According to PBEsol, a 2D slab of HfZrS2Se2 (isotropic in-plane strain of +2%) has an elastic strain energy of 8.623 meV per atom and an average in-plane stress σ_2D (+ tensile, − compressive) of 1.700 N/m.

According to PBEsol, titanium dioxide-II (Pbcn) (-1.5% (001) biaxial strain) has an elastic strain energy of 5.644 meV per atom and a ⟨σ_∥⟩ (tension positive) of -5.699 GPa.

According to MACE-MPA-0 (machine-learned potential), Na2SrV4O12 (P4/nbm) (-1.5% uniaxial strain along [110]) has an elastic strain energy of 0.611 meV per atom and a tension-positive uniaxial stress of -0.841 GPa.

According to PBE, rhombohedral barium titanate (-1.6% axial strain in the [0001] direction) has an elastic strain energy of 2.326 meV per atom and a tension-positive uniaxial stress of -3.347 GPa.